Fe2RhPt3 in Cmmm was studied in r²SCAN, where its field gradient's asymmetry (Rh) equals 0.70.
WPt5 in Cmmm was studied in r²SCAN, where its field gradient's asymmetry (W) equals 0.59.